Task: estimate the SevenNet-l3i5 (machine-learned potential) result for triclinic Cd6ZnHgS6Te2 (space group No. 1).
Answer: bulk elastic modulus 48 GPa

Q: What does hybrid DFT (HSE06) give for a neutral vacancy on the Pt sublattice (7-fold site) in monoclinic Nb4Pt5Ge5 (space group No. 5) (28-atom cell)?
A: The mean outward NN displacement Δr around the defect is -0.150 Å and the maximum host-atom displacement is 0.307 Å.